1. ordered In$_{0.5}$Ga$_{0.5}$P$_{0.5}$As$_{0.5}$ (R3m), $\mathrm{V_{Ga}}^{0}$ center, 28-atom cell, from the pure elements: DFT (PBE) energy of formation 3.63 eV
2. TaVN$_{2}$ (P31m): PET-OMAD-S (machine-learned potential) B$_{0}$ 289 GPa
3. MoSSe (P-3m1), sheet, 3 layers: PBE0@PBE (remark: doubtful) conduction band minimum below the vacuum level 3.62 eV
4. HfZrCN(11-20) surface (R3m), 6.5 Å film: vdW-DF (remark: doubtful: it includes the strain energy of another functional's geometry) surface energy σ 3.09 J m⁻²
5. Fe$_{2}$Ni$_{3}$(100) surface (C2/m), 10.7 Å film: DFT (PBEsol) avg. NN distance r$_{NN}$ 2.407 angstrom, film thickness measured between the outermost atomic centers 9.690 angstrom, minimum nearest-neighbour distance 2.376 angstrom
6. hcp Y (P63/mmc), (10-10) surface, 15.6 Å film: DFT (PBEsol) avg. NN distance r$_{NN}$ 3.438 angstrom, film thickness measured between the outermost atomic centers 13.33 angstrom, minimum nearest-neighbour distance 3.376 angstrom
7. InAs (P3m1), $\mathrm{H_{i}}^{0}$ center, 36-atom cell: optB88-vdW computed HOMO-LUMO energy gap ΔE$_{HL}$ 0.000 eV
8. alpha-CuInSe$_{2}$: MACE-MPA-0 (machine-learned potential) enthalpy of formation -0.45 eV/atom; vs measured: formation enthalpy -200 kJ/mol, or -0.52 eV/atom
9. ordered Ga$_{0.5}$Al$_{0.5}$Te, $\mathrm{Ga_{Te}}^{0}$ center (next to 3 Ga) in a sheet, under -0.8% of biaxial strain in its plane, 36-atom cell, from the pure elements: PET-OMat-S (machine-learned potential) energy of formation 2.07 eV
10. IrPtSi$_{2}$(100) surface (Pmn2$_{1}$), 3.5 Å film: DFT-LDA avg. NN distance r$_{NN}$ 2.359 angstrom, film thickness measured between the outermost atomic centers 2.436 angstrom, minimum nearest-neighbour distance 2.359 angstrom
11. Ni$_{3}$Cl$_{5}$Br (Cm): DFT (PBEsol) magnetization M 0.67 μB/atom
12. ZrTiVN$_{3}$ (P3m1): DFT (PBEsol) N(E) within ~0.2 eV of E$_{F}$ 0.494 states/eV per atom, Voigt–Reuss–Hill shear modulus 173.5 GPa, VRH Young's modulus 434.7 GPa, stiffness matrix element C11 498.5 GPa, stiffness matrix element C12 153.2 GPa, stiffness matrix element C13 214.1 GPa